PBE gives L12 PtFe<sub>3</sub> (Pm-3m, cubic) a net spin moment of 2.02 μB per atom. Experiment gives it a saturation moment per atom of 2.24 μB (Cu3Au type, 0 K, ordered state).

PBE predicts that monoclinic Mn<sub>2</sub>AgLiO<sub>4</sub> (P2/m, monoclinic) (ferromagnetic (100) sheets with alternating magnetization) has a net spin moment of 0.00 μB per atom.